Simulation summary

Crystal & Space group & Case & Theory & Remark & Result \\
\hline
tetragonal Hf6InAl & P4/mmm & neutral V_Hf (next to 8 Hf and 4 In), 32-atom cell & DFT-HSE06 & - & density of states within about 0.4 eV of the Fermi level 0.726 states/eV per atom \\
tetragonal PdCuZn2 & P4/mmm & neutral V_Pd, 32-atom cell & DFT-r2SCAN & - & density of states within about 0.4 eV of the Fermi level 0.303 states/eV per atom \\
NbPtSeSTe2 & - & two-dimensional (2D) nanosheet & DFT (LDA) & - & density of states within about 0.4 eV of the Fermi level 0.501 states/eV per atom; energy of mixing from NbPtSe2Te2 and NbPtS2Te2 as such sheets 4.554 meV/atom \\
tetragonal Sc4Ru3Pd & P4/mmm & neutral V_Ru (site 3 of 3), 32-atom cell & r2SCAN+SOC & - & density of states within about 0.4 eV of the Fermi level 0.492 states/eV per atom \\
tetragonal Cd3SnS4 & P4/mmm & P_S (next to 5 Cd and 1 Sn), 1 in 16 & DFT-r2SCAN & doubtful & density of states within about 0.4 eV of the Fermi level 0.137 states/eV per atom \\
WAl3 & Pmm2 & neutral Al vacancy (site 3 of 3), 32-atom cell & HISS & - & density of states within about 0.4 eV of the Fermi level 0.246 states/eV per atom \\
tetragonal Ca4SnP & P4/mmm & neutral V_P, 24-atom cell & r2SCAN+SOC & - & density of states within about 0.4 eV of the Fermi level 0.420 states/eV per atom \\
tetragonal PdCuSn & P4/nmm & - & DFT-r2SCAN & doubtful & density of states within about 0.4 eV of the Fermi level 0.444 states/eV per atom \\
orthorhombic Sr7CaSb2As2 & Immm & close pair & DFT-r2SCAN & - & density of states within about 0.4 eV of the Fermi level 0.457 states/eV per atom; interaction energy of the pair (negative for attraction) -0.021 eV \\
trigonal TiSnSe4 & P-3m1 & Hf_Sn, 1 in 8 & rVV10 & - & density of states within about 0.4 eV of the Fermi level 0.366 states/eV per atom \\
orthorhombic NiBiTe & Pmn2_1 & Co_Ni, 1 in 8 & DFT-PBEsol & - & density of states within about 0.4 eV of the Fermi level 0.539 states/eV per atom \\
triclinic Ti8ZnSb2 & P-1 & neutral Zn_Ti (site 1 of 4), 33-atom cell & DFT-r2SCAN & - & density of states within about 0.4 eV of the Fermi level 1.002 states/eV per atom \\
rhombohedral La3BiO & R-3m & H_O, 1 in 9 & MS0 & - & density of states within about 0.4 eV of the Fermi level 1.002 states/eV per atom \\
triclinic Ag3Br2Cl2 & P-1 & I_Br, 1 in 10 & HSE12s & - & density of states within about 0.4 eV of the Fermi level 0.268 states/eV per atom \\
tetragonal CrPt4PdP & P4/mmm & neutral P_i, 28-atom cell & DFT-PBEsol & - & density of states within about 0.4 eV of the Fermi level 0.680 states/eV per atom; spin polarisation near the Fermi level 52.60 %; net spin moment of the cell 12.53 μB; largest spin moment on one atom 2.971 μB \\
TaPd6Te & P4/mmm & Pt substituting for Pd (next to 8 Pd and 4 Ta), 1 in 24 & r2SCAN+rVV10 & - & density of states within about 0.4 eV of the Fermi level 0.492 states/eV per atom \\
RhCo2 & Fd-3m & Pd substituting for Rh, 1 in 8 & DFT (LDA) & - & density of states within about 0.4 eV of the Fermi level 1.383 states/eV per atom; net spin moment of the cell 34.86 μB; largest spin moment on one atom 1.774 μB \\
tetragonal Ti12AgZn3 & P4/mmm & Au_Zn (site 2 of 2), 1 in 6 & r2SCAN+SOC & - & density of states within about 0.4 eV of the Fermi level 1.251 states/eV per atom \\
orthorhombic MnFe14Ga & Cmmm & neutral V_Fe (site 6 of 6), 32-atom cell & DFT-PBEsol & - & density of states within about 0.4 eV of the Fermi level 1.061 states/eV per atom; spin polarisation near the Fermi level 22.84 %; net spin moment of the cell 59.57 μB; largest spin moment on one atom 2.378 μB \\
monoclinic YRuAl11 & C2/m & Sc_Y, 1 in 4 & r2SCAN+SOC & - & density of states within about 0.4 eV of the Fermi level 0.398 states/eV per atom \\
L12 CrPd3 & - & neutral Cr_Pd, 32-atom cell & DFT-PBEsol & - & density of states within about 0.4 eV of the Fermi level 1.077 states/eV per atom; spin polarisation near the Fermi level 6.83 %; net spin moment of the cell 3.044 μB; largest spin moment on one atom 3.103 μB \\
triclinic Ti2TaNb3 & P-1 & - & r2SCAN+D3(BJ)-ATM & - & density of states within about 0.4 eV of the Fermi level 1.381 states/eV per atom \\
triclinic Ag2SnAsSe4 & P1 & neutral Se_i, 32-atom cell & DFT-HSE06 & doubtful: the cells may differ in a second way, such as a distortion that only some of them made, so their differences needn't come from the stated change & density of states within about 0.4 eV of the Fermi level 0.186 states/eV per atom \\
Ca2RuNiGe2 & P-4m2 & neutral Ge-on-Ru antisite, 24-atom cell & MS0 & - & density of states within about 0.4 eV of the Fermi level 0.510 states/eV per atom \\